Computed values

## C1 Cs2 O3 [#62], electron carriers
HSE06 with spin–orbit coupling results
thermopower at 300 K for a doping level of 1e+18 cm⁻³: -419 uV/K
thermopower at 300 K for a doping level of 1e+19 cm⁻³: -228 uV/K
thermopower at 300 K for a doping level of 1e+20 cm⁻³: -77 uV/K

## half-Heusler MgCuBi, holes
HSE06 with spin–orbit coupling results
thermopower at 300 K for a doping level of 1e+18 cm⁻³: -3 uV/K
thermopower at 300 K for a doping level of 1e+19 cm⁻³: -3 uV/K
thermopower at 300 K for a doping level of 1e+20 cm⁻³: -2 uV/K
thermopower at 300 K for a doping level of 1e+21 cm⁻³: 0 uV/K